Simulation summary

crystal  symmetry  functional  lattice constant a [Å]  lattice constant c [Å]
YH3O3  P6_3  DFT-PBEsol  6.192  3.501